First-principles data

With r²SCAN+rVV10, we obtain for Cs₂Te₃ (space group Cmc2₁) a change of the mean refractive index with pressure of 281.15 10⁻³ per GPa, a largest stress-optic coefficient of 307.1 per TPa, a largest acousto-optic figure of merit for longitudinal sound of 3165.87 10⁻¹⁵ s³/kg and a largest Brillouin figure n⁷p²/ρv of 34043.7 10⁻⁹ m² s/kg.

With r²SCAN+rVV10, we obtain for LiGeNbO₅ (space group P2₁/c) a change of the mean refractive index with pressure of 5.19 10⁻³ per GPa, a largest stress-optic coefficient of 10.45 per TPa, a largest acousto-optic figure of merit for longitudinal sound of 17.50 10⁻¹⁵ s³/kg and a largest Brillouin figure n⁷p²/ρv of 369 10⁻⁹ m² s/kg.

Calculations on Na₂S₃ (space group C2/c) with r²SCAN+rVV10 yield a change of the mean refractive index with pressure of 86.37 10⁻³ per GPa, a largest stress-optic coefficient of 99.3 per TPa, a largest acousto-optic figure of merit for longitudinal sound of 354.30 10⁻¹⁵ s³/kg and a largest Brillouin figure n⁷p²/ρv of 6347.1 10⁻⁹ m² s/kg.

With r²SCAN+rVV10, we obtain for YVO4 (space group I41/amd) a change of the mean refractive index with pressure of 2.72 10⁻³ per GPa, a largest stress-optic coefficient of 15.67 per TPa, a largest acousto-optic figure of merit for longitudinal sound of 2.29 10⁻¹⁵ s³/kg and a largest Brillouin figure n⁷p²/ρv of 180 10⁻⁹ m² s/kg.

With r²SCAN+rVV10, we obtain for ScOBr (space group Pnma) a change of the mean refractive index with pressure of 33.16 10⁻³ per GPa, a largest stress-optic coefficient of 8.26 per TPa, a largest acousto-optic figure of merit for longitudinal sound of 49.81 10⁻¹⁵ s³/kg and a largest Brillouin figure n⁷p²/ρv of 697 10⁻⁹ m² s/kg.

With r²SCAN+rVV10, we obtain for CsCuAl2Te4 (space group Ama2) a change of the mean refractive index with pressure of 65.79 10⁻³ per GPa, a largest stress-optic coefficient of 33.2 per TPa, a largest acousto-optic figure of merit for longitudinal sound of 177.50 10⁻¹⁵ s³/kg and a largest Brillouin figure n⁷p²/ρv of 1673.9 10⁻⁹ m² s/kg.

With r²SCAN+rVV10, we obtain for KGeNbO5 (space group P-1) a change of the mean refractive index with pressure of 11.12 10⁻³ per GPa, a largest stress-optic coefficient of 13.9 per TPa, a largest acousto-optic figure of merit for longitudinal sound of 37.50 10⁻¹⁵ s³/kg and a largest Brillouin figure n⁷p²/ρv of 872 10⁻⁹ m² s/kg.

With r²SCAN+rVV10, we obtain for Tl2SrTiSe4 (space group P21212) a change of the mean refractive index with pressure of 54.16 10⁻³ per GPa, a largest stress-optic coefficient of 41.84 per TPa, a largest acousto-optic figure of merit for longitudinal sound of 156.11 10⁻¹⁵ s³/kg and a largest Brillouin figure n⁷p²/ρv of 2207 10⁻⁹ m² s/kg.

Calculations on InSn₂SbO₈ (space group Immm) with r²SCAN yield a change of the mean refractive index with pressure of -5.56 10⁻³ per GPa, a largest stress-optic coefficient of 7.01 per TPa, a largest acousto-optic figure of merit for longitudinal sound of 4.09 10⁻¹⁵ s³/kg and a largest Brillouin figure n⁷p²/ρv of 393.4 10⁻⁹ m² s/kg.

With r²SCAN, we obtain for CsNa₂Ge₂Cl₇ (space group Fmm2) a change of the mean refractive index with pressure of 68.24 10⁻³ per GPa, a largest stress-optic coefficient of 48.99 per TPa, a largest acousto-optic figure of merit for longitudinal sound of 138.72 10⁻¹⁵ s³/kg and a largest Brillouin figure n⁷p²/ρv of 2294 10⁻⁹ m² s/kg.

With r²SCAN+rVV10, we obtain for Li₃TaTe₄ (space group P4̄3m) a change of the mean refractive index with pressure of 124.94 10⁻³ per GPa, a largest stress-optic coefficient of 16.4 per TPa, a largest acousto-optic figure of merit for longitudinal sound of 287.69 10⁻¹⁵ s³/kg and a largest Brillouin figure n⁷p²/ρv of 1444.7 10⁻⁹ m² s/kg.